SnSe2, sheet, +2.4% biaxial strain in its plane; HSE06@PBE; computed band-gap energy 1.47 eV
CuSe (cupric selenide) (P4/nmm, tetragonal); PET-OMat-S (machine-learned potential) (remark: doubtful: it includes the strain energy of another functional's geometry); heat of formation -0.07 eV/atom [lab value: CuSe (α, P63/mmc): formation enthalpy -39.5 kJ/mol (298.15 K, direct synthesis calorimetry)]
TaWS2Se2 (P3m1, trigonal); PBE+D3(BJ); heat of formation -0.84 eV/atom
ordered Cd0.6Hg0.4S0.4Te0.6 (Cm, monoclinic), under biaxial strain of +3% in the (001) plane; DFT (LDA); largest Hg–ligand distance in the first coordination shell 2.807 Å; ε_⊥ (normal to the (001) plane) -4.290 %
rock-salt tin monophosphide; DFT (LDA); heat of formation -0.02 eV/atom
CSi3O8 (C2/m); DFT (LDA); computed E_g^dir 3.114 eV
LiLaVAs2 (Pmmm, orthorhombic), FM; WC; density of electronic states g(E) within roughly 0.4 eV on either side of the Fermi level 0.617 states/eV per atom; spin polarization near the Fermi level 23.10 %; max. atomic spin moment m_s 1.754 μ_B
CaCu5 (P6/mmm, hexagonal); WC; computed band-gap energy 0.00 eV